Q: What does LAK ΔSCF on r2SCAN geometries give for an O atom (neighbours Zn at 1.92 Å (which has 4 O), Zn at 1.95 Å (4 O), Zn at 1.96 Å (4 O), Zn at 2.10 Å (3 O); 2.55 Å from the defect) at interstitial H (charge -1; as H on metal; nearest metals Zn at 1.7 Å, Zn at 2.0 Å, Zn at 2.2 Å, Zn at 3.0 Å and Ga at 3.2 Å) in a-GaZnO (Ga:Zn = 1:5) (remark: not checked against measurements; a learned potential made the glass; usually not the lowest form at this charge; without the cell's charged background, about 0.2 eV higher per unit of positive charge)?
A: The core-level O 1s binding-energy shift (relative to its element's mean in the defect-free film) is -0.54 eV.

Q: What does r2SCAN ΔSCF give for an O atom (bonded to 1 Si at 1.63 Å and 2 Al at 1.78 to 2.00 Å; bonded to the added Si; 3.3 Å into the amorphous Al2O3 from the electrode's outer plane) at Si on Al's site (2.9 Å into the amorphous Al2O3 from the electrode's outer plane) in a stack of a-Al₂O₃ between two Mo(110) contacts (6.2 extra O/nm²) (remark: atoms' shifts narrowly missed their lab check; one small model of the interface; the stack has a lower, rebuilt form; includes a wider rearrangement of the stack; the shift's zero is unsure by a few tenths of an eV)?
A: The core-level O 1s binding-energy shift (relative to the mean line 3 to 5.5 Å from the metal in the amorphous Al2O3 without the defect) is 1.35 eV.

Task: estimate the PBEsol ΔSCF on r2SCAN+rVV10 geometries result for an O atom (in a molecule with no bond to the surface; bonded to C and Si; accepting an H bond from O) of intact adsorbed SiMe3(OEt) on α-cristobalite SiO₂(101) surface with 4.9 single silanol groups per nm² (0.61 nm⁻² coverage) (remark: not checked against measurements).
Answer: core-level O 1s binding-energy shift (relative to O bonded to C and Si in gaseous SiMe3(OEt)) 0.39 eV

Q: What does PBEsol ΔSCF on r2SCAN geometries give for an O atom (bonded to 2 Si at 1.71 Å and 1 Ti at 2.19 Å; 2.1 Å into the amorphous SiO2 from the electrode's outer plane) in a stack of a-SiO₂ between two TiN(001) contacts (1.7 extra O/nm²) (remark: atoms' shifts narrowly missed their lab check; one small model of the interface; the shift's zero is unsure by a few tenths of an eV)?
A: The core-level O 1s binding-energy shift (relative to the mean line 3 to 5.5 Å from the metal in the amorphous SiO2) is -0.02 eV, the initial-state part of the O 1s shift (relative to the mean line 3 to 5.5 Å from the metal in the amorphous SiO2) is 0.53 eV and the final-state (screening) part of the O 1s shift (relative to the mean line 3 to 5.5 Å from the metal in the amorphous SiO2) is -0.55 eV.

Task: estimate the RPBE ΔSCF on r2SCAN+rVV10 geometries result for an O atom (bonded to C and Al, and to Ti of the surface) of intact adsorbed AlMe2(OiPr) on bare TiN (100) substrate (0.86 nm⁻² coverage) (remark: not checked against measurements; the hole is probably overscreened in this small cell).
Answer: core-level O 1s binding-energy shift (relative to O bonded to C and Al in gaseous AlMe2(OiPr), after adding the adsorbate-free surface's work function) -1.74 eV

Q: What does LAK ΔSCF on r2SCAN geometries give for an O atom (bonded to 3 Ti at 2.21 to 2.28 Å and 2 Zr at 2.23 to 2.24 Å; 2.5 Å from the defect's centre; 1.4 Å outside the electrode's outer plane that the polarization points away from) at an O vacancy (3.8 Å into the orthorhombic Hf0.5Zr0.5O2 from the electrode's outer plane that the polarization points away from) in a stack of TiN(111)/o-Hf₀.₅Zr₀.₅O₂/TiN(111) heterostructure with extra O at an areal density of 5.6 nm⁻² (remark: atoms' shifts narrowly missed their lab check; one small model of the interface; the oxide has a head-to-head domain wall; the shift's zero is unsure by a few tenths of an eV)?
A: The core-level O 1s binding-energy shift (relative to the mean line 3 to 5.5 Å from the metal in the orthorhombic Hf0.5Zr0.5O2 without the defect) is -0.13 eV.

Q: What does LAK ΔSCF on r2SCAN geometries give for an O atom (neighbours Ga at 1.94 Å (which has 5 O), Zn at 1.98 Å (4 O), In at 2.29 Å (5 O), In at 2.33 Å (5 O); 2.51 Å from the defect) at an O vacancy holding one H (charge +1; as H on metal; the missing O was bonded to 1 In, 1 Ga and 1 Zn; nearest metals Ga at 1.7 Å, Zn at 2.1 Å, In at 2.1 Å, In at 3.6 Å and In at 3.8 Å) in amorphous phase of In-Ga-Zn-O with 2:1:1 cation stoichiometry (remark: not checked against measurements; a learned potential made the glass; without the cell's charged background, about 0.2 eV higher per unit of positive charge)?
A: The core-level O 1s binding-energy shift (relative to its element's mean in the defect-free film) is -0.08 eV.

Q: What does r2SCAN ΔSCF on HSE06 geometries give for an O atom (bonded to 1 H at 1.00 Å, 1 Zn at 1.87 Å and 1 In at 2.03 Å; bonded to the added H; 5.1 Å into the amorphous InGaZnO4 from the interface) at W on Ga's site with added H (charge +4; 5.9 Å into the amorphous InGaZnO4 from the interface) in a stack of a-SiO₂-coated a-InGaZnO₄ (model structure 2) (remark: atoms' shifts narrowly missed their lab check; one small model of the interface; includes a wider rearrangement of the stack)?
A: The core-level O 1s binding-energy shift (relative to the mean line inside the amorphous InGaZnO4 without the defect) is 1.75 eV.